TiP2O6F2 (P-3) by r2SCAN+rVV10 → rms displacement at 298 K (Ti, c) 0.120 Å, rms displacement at 298 K (Ti, perpendicular to c) 0.070 Å, rms displacement at 298 K (P, c) 0.102 Å, rms displacement at 298 K (P, perpendicular to c) 0.077 Å, rms displacement at 298 K (O, c) 0.139 Å, rms displacement at 298 K (O, perpendicular to c) 0.095 Å
Rb2CdC2O6 (R-3m) by DFT (r2SCAN) → rms displacement at 298 K (O, c) 0.176 Å, rms displacement at 298 K (O, perpendicular to c) 0.121 Å
TiSrSi3O9 (P-6c2) by DFT (r2SCAN) → rms displacement at 298 K (O, c) 0.099 Å, rms displacement at 298 K (O, perpendicular to c) 0.087 Å
Rb3VO8C (Cm) by DFT (r2SCAN) → rms displacement at 298 K (C, a) 0.121 Å, rms displacement at 298 K (C, b) 0.127 Å, rms displacement at 298 K (C, c) 0.125 Å, rms displacement at 298 K (O, a) 0.148 Å, rms displacement at 298 K (O, b) 0.154 Å, rms displacement at 298 K (O, c) 0.144 Å
Cu2Te2O5Br2 (P-4) by DFT (r2SCAN) → rms displacement at 298 K (Cu, c) 0.086 Å, rms displacement at 298 K (Cu, perpendicular to c) 0.120 Å, rms displacement at 298 K (Te, c) 0.087 Å, rms displacement at 298 K (Te, perpendicular to c) 0.107 Å, rms displacement at 298 K (Br, c) 0.143 Å, rms displacement at 298 K (Br, perpendicular to c) 0.162 Å
Mg3Se2S (Immm) by DFT (r2SCAN) → rms displacement at 298 K (S, a) 0.085 Å, rms displacement at 298 K (S, b) 0.091 Å, rms displacement at 298 K (S, c) 0.085 Å
AuNiF (Pmn21) by DFT (r2SCAN) → rms displacement at 298 K (F, a) 0.099 Å, rms displacement at 298 K (F, b) 0.117 Å, rms displacement at 298 K (F, c) 0.113 Å
ZrTi2O6 (Cm) by DFT (r2SCAN) → rms displacement at 298 K (O, a) 0.081 Å, rms displacement at 298 K (O, b) 0.090 Å, rms displacement at 298 K (O, c) 0.083 Å
Nb2Cu3O8 (P-1) by DFT (r2SCAN) → rms displacement at 298 K (Cu, a) 0.076 Å, rms displacement at 298 K (Cu, b) 0.069 Å, rms displacement at 298 K (Cu, c) 0.092 Å, rms displacement at 298 K (Nb, a) 0.062 Å, rms displacement at 298 K (Nb, b) 0.063 Å, rms displacement at 298 K (Nb, c) 0.074 Å
PrRuSi2 (P21/m) by DFT (r2SCAN) → rms displacement at 298 K (Si, a) 0.075 Å, rms displacement at 298 K (Si, b) 0.072 Å, rms displacement at 298 K (Si, c) 0.072 Å
AlSbO4 (I41md) by DFT (r2SCAN) → rms displacement at 298 K (Al, c) 0.051 Å, rms displacement at 298 K (Al, perpendicular to c) 0.061 Å, rms displacement at 298 K (Sb, c) 0.043 Å, rms displacement at 298 K (Sb, perpendicular to c) 0.049 Å, rms displacement at 298 K (O, c) 0.057 Å, rms displacement at 298 K (O, perpendicular to c) 0.068 Å
CoSr2LiN2 (P42/mnm) by DFT (r2SCAN) → rms displacement at 298 K (Li, c) 0.160 Å, rms displacement at 298 K (Li, perpendicular to c) 0.121 Å, rms displacement at 298 K (Sr, c) 0.082 Å, rms displacement at 298 K (Sr, perpendicular to c) 0.092 Å, rms displacement at 298 K (Co, c) 0.091 Å, rms displacement at 298 K (Co, perpendicular to c) 0.083 Å